Formula; System; Method; Remark; Result
amorphous Si₃N₄ with surface densities of 4.3 NH₂ and 4.3 NH per nm²; butyl(dimethylamino)dimethylsilane adsorbed, 10 Pa gas pressure, 2.33 nm² cell; transition-state theory on ωB97M-V//r2SCAN+rVV10; "not checked against measurements; one patch of a glass that a learned potential made; the slab has a lower form"; log10 of the fractional coverage of physisorbed or chemisorbed intact molecules in equilibrium with the gas at 250 °C, not counting reactions -6.7
model SiOCH: methylated a-SiO₂, 2.8 Si-CH₃ nm⁻², 1.4 OH nm⁻²; (2,4-dimethylpentadienyl)(ethylcyclopentadienyl)ruthenium adsorbed, 10 Pa gas pressure, 1.45 nm² cell; transition-state theory on optB88-vdW//r2SCAN+rVV10; "not checked against measurements; one patch of a glass that a learned potential made; the slab may have a lower form"; log10 of the fractional coverage of physisorbed or chemisorbed intact molecules in equilibrium with the gas at 250 °C, not counting reactions -3.8
bare W(110); "MoO2Cl2 adsorbed on a full inhibitor layer of (dimethylamino)trimethylsilane (bound by SiMe3(NMe2) → SiC5H14N* + ½ H2; 2.0 per nm²), less one molecule per cell,, 1.48 nm² cell, gas at 10 Pa"; transition-state theory on r2SCAN+rVV10; "not checked against measurements; the adsorbed precursor has a lower state, perhaps behind a barrier; with estimated vibrations"; log10 of the fractional coverage of physisorbed or chemisorbed intact molecules in equilibrium with the gas at 400 °C, not counting reactions 0.0
bare (0001) face of ruthenium; acetone adsorbed, 10 Pa gas pressure, 1.01 nm² cell; transition-state theory on r2SCAN+rVV10; -; log10 of the fractional coverage of physisorbed or chemisorbed intact molecules in equilibrium with the gas at 250 °C, not counting reactions -2.1